First-principles data

When CoAgTe4 [P2/m] (at 1 GPa) is calculated with DFT-HSE06 (remark: without LO-TO splitting), the highest zone-center phonon is 260 cm⁻¹.